Calculated properties

r²SCAN run on CaGeN2 (space group I-42d), (110) surface finished: ionization potential = 4.59 eV